Computed values

orthorhombic beryllium silicon nitride (Pna2₁), neutral Be-on-Si antisite defect, 32 atoms per supercell
functional: mBJ
cell spin magnetic moment: 1.948 μB
maximum local spin moment: 0.558 μB